* SnSi3S8 (space group P-4): WC (remark: doubtful: it includes the strain energy of another functional's geometry) mixing enthalpy with respect to I-42d SiS2 and I-42d SnS2 -3.599 meV atom⁻¹